Calculated properties

Crystal	Space group	Case	Functional	Filled surface states above valence top [eV]	Empty surface states below conduction bottom [eV]	Tensile surface stress averaged over directions [N/m]
PdBaF5	C2/c	(10-2) surface, 2 F termination above BaPdF	r2SCAN	0.26	0.35	0.5